Compound & Symmetry & Functional & Result \\
\hline
NiPdTe & Pnma & r2SCAN meta-GGA & interband ε2 (3 eV) 11; interband ε2 (5 eV) 6.3 \\
Pt$_{4}$PdS$_{8}$ & R$\bar{3}$m, rhombohedral & r2SCAN meta-GGA & interband ε2 (3 eV) 13; interband ε2 (5 eV) 4.4 \\
Al$_{4}$TaTi$_{5}$ & P4/mmm, tetragonal & r2SCAN meta-GGA & interband ε2 (0.5 eV) 39; interband ε2 (0.75 eV) 43; interband ε2 (1 eV) 41; interband ε2 (1.25 eV) 38; interband ε2 (1.5 eV) 32; interband ε2 (2 eV) 23 \\
BaSi & Pnma & r2SCAN meta-GGA & interband ε2 (3 eV) 14; interband ε2 (5 eV) 6.5 \\
IrLa$_{6}$Se$_{3}$S$_{2}$ & C2/m, monoclinic & r2SCAN+rVV10 & interband ε2 (3 eV) 6.9; interband ε2 (5 eV) 7.0 \\
ScYCa$_{2}$ & P4mm, tetragonal & r2SCAN meta-GGA & interband ε2 (0.5 eV) 47; interband ε2 (0.75 eV) 47; interband ε2 (1 eV) 39; interband ε2 (1.25 eV) 29; interband ε2 (1.5 eV) 21; interband ε2 (2 eV) 10 \\
ScY$_{2}$Sb$_{3}$ & C2/m, monoclinic & r2SCAN+rVV10 & interband ε2 (0.5 eV) 3.3; interband ε2 (0.75 eV) 0.73; interband ε2 (1 eV) 12; interband ε2 (1.25 eV) 16; interband ε2 (1.5 eV) 15; interband ε2 (2 eV) 13 \\
SnCu$_{6}$Y$_{12}$ & Im$\bar{3}$, cubic & r2SCAN meta-GGA & interband ε2 (3 eV) 8.6; interband ε2 (5 eV) 5.6 \\
Ta2FeCo3 & R-3m & r2SCAN meta-GGA & interband ε2 (3 eV) 18; interband ε2 (5 eV) 9.5 \\
Cu$_{2}$TiHf$_{3}$ & P4mm, tetragonal & r2SCAN meta-GGA & interband ε2 (0.5 eV) 62; interband ε2 (0.75 eV) 46; interband ε2 (1 eV) 39; interband ε2 (1.25 eV) 33; interband ε2 (1.5 eV) 26; interband ε2 (2 eV) 23 \\
Zn$_{8}$Au$_{6}$Cu & R$\bar{3}$, rhombohedral & r2SCAN meta-GGA & interband ε2 (0.5 eV) 54; interband ε2 (0.75 eV) 35; interband ε2 (1 eV) 26; interband ε2 (1.25 eV) 16; interband ε2 (1.5 eV) 11; interband ε2 (2 eV) 14 \\
ZnPt$_{2}$Zr & Pmmn, orthorhombic & r2SCAN meta-GGA & interband ε2 (0.5 eV) 30; interband ε2 (0.75 eV) 23; interband ε2 (1 eV) 27; interband ε2 (1.25 eV) 30; interband ε2 (1.5 eV) 24; interband ε2 (2 eV) 22 \\
Cu$_{2}$PS$_{3}$ & Imm2, orthorhombic & r2SCAN meta-GGA & interband ε2 (0.5 eV) 4.9; interband ε2 (0.75 eV) 7.8; interband ε2 (1 eV) 3.9; interband ε2 (1.25 eV) 2.6; interband ε2 (1.5 eV) 2.9; interband ε2 (2 eV) 1.5 \\
Ti8ON7 & Fm-3m & r2SCAN meta-GGA & interband ε2 (3 eV) 2.8; interband ε2 (5 eV) 5.4 \\
NiSrSi & P2$_{1}$/c, monoclinic & r2SCAN meta-GGA & interband ε2 (3 eV) 7.7; interband ε2 (5 eV) 6.0 \\
Ga$_{2}$Pd$_{9}$Sb & P4/mmm, tetragonal & r2SCAN meta-GGA & interband ε2 (3 eV) 14; interband ε2 (5 eV) 5.5 \\